Simulation summary

The (10-10) facet of hexagonal Sc2AuAl3 (P63/mmc) (4.6 Å slab) was studied in DFT-PBEsol, where its surface energy equals 1.47 J/m2.

Within DFT-HSE06, the Mo_Au defect in rhombohedral Ni2AuSn4 (R-3m) (1/4 substitution) is found to have a density of states within about 0.4 eV of the Fermi level of 0.314 states/eV per atom.

tetragonal Co4ZnGa3 (P4/mmm) was studied in HISS, where its density of states within about 0.2 eV of the Fermi level equals 0.168 states/eV per atom.

Within DFT-r2SCAN, Na substituting for Sn in Ca2SnO4 (Pbam) (1 in 4) (remark: doubtful) is found to have a largest spin moment on one atom of 0.712 μB.